Task: estimate the r²SCAN result for cubic ZrNiRhZn (F-43m).
Answer: n(Zn 3d) per atom summed over filled states 10 and normalized first moment of the occupied Zn 3d projected density of states about E_F -7.24 eV

Task: estimate the r²SCAN+rVV10 result for monoclinic Cs2Bi2SnS6 (C2/m).
Answer: n(Cs 5p) per atom summed over filled states 6.0, centroid of the occupied Cs 5p PDOS (E_VBM = 0) -8.38 eV, n(Bi 6s) per atom summed over filled states 2.0, centroid of the occupied Bi 6s PDOS (E_VBM = 0) -9.66 eV, n(Bi 6p) per atom summed over filled states 2.2 and n(Sn 5s) per atom summed over filled states 1.2

Q: What does r²SCAN give for orthorhombic CsMgAcF6 (Imma)?
A: The n(Cs 5p) per atom summed over filled states is 5.9, the centroid of the occupied Cs 5p PDOS (E_VBM = 0) is -4.35 eV, the n(Ac 6d) per atom summed over filled states is 0.8, the centroid of the occupied Ac 6d PDOS (E_VBM = 0) is -2.00 eV, the n(Ac 5f) per atom summed over filled states is 0.4 and the centroid of the occupied Ac 5f PDOS (E_VBM = 0) is -1.48 eV.

Task: estimate the r²SCAN result for tetragonal BaFeAgP (P4/nmm).
Answer: n(P 3p) per atom summed over filled states 4.3 and normalized first moment of the occupied P 3p projected density of states about E_F -3.92 eV

Q: What does r²SCAN give for monoclinic Y5Al4 (P21/c)?
A: The n(Y 4d) per atom summed over filled states is 1.9, the normalized first moment of the occupied Y 4d projected density of states about E_F is -1.33 eV, the n(Al 3p) per atom summed over filled states is 2.5 and the normalized first moment of the occupied Al 3p projected density of states about E_F is -1.43 eV.

Q: What does r²SCAN+rVV10 give for C3H16F7N (P63)?
A: The n(F 2p) per atom summed over filled states is 5.6 and the centroid of the occupied F 2p PDOS (E_VBM = 0) is -1.64 eV.

Q: What does r²SCAN+rVV10 give for monoclinic HfSeS (P21/m)?
A: The n(Hf 5d) per atom summed over filled states is 2.6, the n(Se 4p) per atom summed over filled states is 4.5, the centroid of the occupied Se 4p PDOS (E_VBM = 0) is -2.31 eV, the n(S 3p) per atom summed over filled states is 4.6 and the centroid of the occupied S 3p PDOS (E_VBM = 0) is -2.92 eV.

Task: estimate the r²SCAN result for tetragonal CuIn5 (I4/mcm).
Answer: n(Cu 3d) per atom summed over filled states 9.7, normalized first moment of the occupied Cu 3d projected density of states about E_F -3.40 eV, n(In 5s) per atom summed over filled states 1.2, normalized first moment of the occupied In 5s projected density of states about E_F -5.09 eV, n(In 5p) per atom summed over filled states 1.9 and normalized first moment of the occupied In 5p projected density of states about E_F -3.69 eV

Q: What does r²SCAN give for hexagonal SrHg2 (P6/mmm)?
A: The n(Hg 5d) per atom summed over filled states is 10 and the normalized first moment of the occupied Hg 5d projected density of states about E_F is -7.57 eV.

Q: What does r²SCAN+rVV10 give for KZr2Se6 (Immm)?
A: The n(K 3p) per atom summed over filled states is 6.0, the normalized first moment of the occupied K 3p projected density of states about E_F is -14.63 eV, the n(Zr 4d) per atom summed over filled states is 2.7, the n(Se 4p) per atom summed over filled states is 4.5 and the normalized first moment of the occupied Se 4p projected density of states about E_F is -3.32 eV.

Q: What does r²SCAN+rVV10 give for tetragonal RaIn2Po4 (I422)?
A: The n(In 5s) per atom summed over filled states is 1.2, the centroid of the occupied In 5s PDOS (E_VBM = 0) is -5.32 eV, the n(In 5p) per atom summed over filled states is 1.7, the centroid of the occupied In 5p PDOS (E_VBM = 0) is -4.11 eV, the n(Po 6p) per atom summed over filled states is 4.5 and the centroid of the occupied Po 6p PDOS (E_VBM = 0) is -1.76 eV.

Q: What does r²SCAN+U give for monoclinic Ba2CrO4 (P21/c)?
A: The n(Ba 5p) per atom summed over filled states is 5.9, the centroid of the occupied Ba 5p PDOS (E_VBM = 0) is -12.42 eV, the n(Cr 3d) per atom summed over filled states is 4.0, the centroid of the occupied Cr 3d PDOS (E_VBM = 0) is -3.70 eV, the n(O 2p) per atom summed over filled states is 5.1 and the centroid of the occupied O 2p PDOS (E_VBM = 0) is -3.56 eV.